DFT results

GGA-PBE gives the (100) surface of HfO2 (Pca21) (7.9 Å film) an electron affinity of 2.95 eV. Experiment gives HfO2 (phase not stated) an electron affinity of 2.5 eV. optB88-vdW gives an isolated sheet of HfS$_3$ (hafnium sulfide) (P2$_1$/m) (2 layers) an ionization energy of 5.97 eV.